Simulation summary

Formula & Space group & Case & Theory & Work of adhesion to Mg(0001) by PBEsol [J/m²] \\
\hline
Sc2NBr & P63/mmc & partner: Mg(0001) & PBEsol & 2.20 \\